DFT results

1. NaCdP (P4/nmm): r2SCAN average volume per atom 22.0 A^3/atom
2. MgScAuCu (F-43m): revTPSS average volume per atom 17.0 A^3/atom
3. SrSeS (Cmcm): vdW-DF3-opt1 hole effective mass m_h* harmonically averaged over directions 0.530 m_e
4. Zr2PdAuCu2In2 (P-4m2): r2SCAN basal-plane resistivity due to electron-phonon scattering at room temperature 20.40 μΩ cm, e-ph resistivity at room temperature (I ∥ c) 21.89 μΩ cm, λ_ep 0.258, 300 K electron mean free path 10.72 nm
5. orthorhombic TlKGeCl5Br (Imm2, #44): PET-MAD-S 1.6 (machine-learned potential) (remark: without LO-TO splitting) highest Γ-point phonon frequency 301 cm^-1
6. diamond (carbon), +1.12% shear strain between [001] and [110]: r2SCAN static ε_r 5.8 [lab value: unstrained C (diamond, Fd-3m): static permittivity 5.68 (at 1 GHz)]
7. BaIrAs2 (R-3m): N12 (remark: doubtful: it relaxed to a cell whose proportions differ from the given one's by over 8%) electronic DOS in a window of about ±0.2 eV centered on the Fermi energy 0.385 states/eV per atom, Fermi velocity averaged over the Fermi surface 6.050 10⁵ m/s
8. trigonal Ga2CaSi2 (P-3m1, #164): r2SCAN (remark: doubtful: two programs disagree under PBEsol) ρλ along the c-axis 52.19 10⁻¹⁶ Ω m²
9. trigonal GaMnInF6 (P312, #149), -1.5% biaxial strain in the (0001) plane: HSE06 average volume per atom 16.9 A^3/atom
10. Si3GeN4 (Pm): PBEsol hole effective mass m_h* harmonically averaged over directions 0.412 m_e, Voigt–Reuss–Hill shear modulus 77.09 GPa, Hill Young's modulus E_H 191.7 GPa, highest Γ-point phonon frequency of the simulation cell 963.4 cm^-1, energy of mixing ΔE_mix (reference states: SiN and GeN, both in space group Pnnm) 3.594 meV atom⁻¹, VRH Poisson's ratio 0.243
11. delafossite CoPtO2: r2SCAN+SOC average volume per atom 10.2 A^3/atom
12. orthorhombic Sn3CdO4 (Amm2, #38), -1% biaxial strain in the (001) plane: HSE06+D3(BJ) average volume per atom 16.0 A^3/atom